Computed values

Within DFT (r2SCAN), TiFe6Al6 (space group Immm) is found to have a (ρλ)_max (worst transport axis) of 38.7 ×10⁻¹⁶ Ω m² and a spin polarization P of the electric current of 0.0 %.
Sr₂PdSi (space group Amm2) was studied in DFT (r2SCAN), where its (ρλ)_max (worst transport axis) equals 91.7 ×10⁻¹⁶ Ω m².
La6Pd2Au (space group Immm) was studied in DFT (r2SCAN), where its (ρλ)_max (worst transport axis) equals 36.6 ×10⁻¹⁶ Ω m².
Within DFT (r2SCAN), BaLaPd₄Sn₂ (space group P6̄m2) is found to have a (ρλ)_max (worst transport axis) of 72.8 ×10⁻¹⁶ Ω m².
Within DFT (r2SCAN), Mg3Zn9Al2 (space group Immm) is found to have a (ρλ)_max (worst transport axis) of 12.6 ×10⁻¹⁶ Ω m².
Within DFT (r2SCAN), EuHfRh₂ (space group P4/mmm) is found to have a (ρλ)_max (worst transport axis) of 19.4 ×10⁻¹⁶ Ω m² and a spin polarization P of the electric current of -26 %.
Within DFT (r2SCAN), Sc₂W₄Si₅ (space group Ibam) is found to have a (ρλ)_max (worst transport axis) of 38.7 ×10⁻¹⁶ Ω m².
Within DFT (r2SCAN), Ca₂Pd₃GaSi₄ (space group P4̄m2) is found to have a (ρλ)_max (worst transport axis) of 21.7 ×10⁻¹⁶ Ω m².
CaNi₄As₃ (space group P4/mmm) was studied in DFT (r2SCAN), where its (ρλ)_max (worst transport axis) equals 13.9 ×10⁻¹⁶ Ω m².
Within DFT (r2SCAN), La₂Ir₁₂P₇ (space group P6̄) is found to have a (ρλ)_max (worst transport axis) of 37.6 ×10⁻¹⁶ Ω m².
Mg₅Au₂ (space group Ibam) was studied in DFT (r2SCAN), where its (ρλ)_max (worst transport axis) equals 12.4 ×10⁻¹⁶ Ω m².
Within DFT (r2SCAN), Sc₃HfIr₁₂ (space group P4/mmm) is found to have a (ρλ)_max (worst transport axis) of 9.19 ×10⁻¹⁶ Ω m².
Within DFT (r2SCAN), Ti₂Zn (space group Cmcm) is found to have a (ρλ)_max (worst transport axis) of 55.8 ×10⁻¹⁶ Ω m².
Within DFT (r2SCAN), InHfS₂ (space group R3m) is found to have a (ρλ)_max (worst transport axis) of 125 ×10⁻¹⁶ Ω m².
VFeGaC (space group P3̄m1) was studied in DFT (r2SCAN), where its (ρλ)_max (worst transport axis) equals 73.3 ×10⁻¹⁶ Ω m².
Within DFT (r2SCAN), Fe₂CoP (space group I4̄) is found to have a (ρλ)_max (worst transport axis) of 34.8 ×10⁻¹⁶ Ω m² and a spin polarization P of the electric current of 73 %.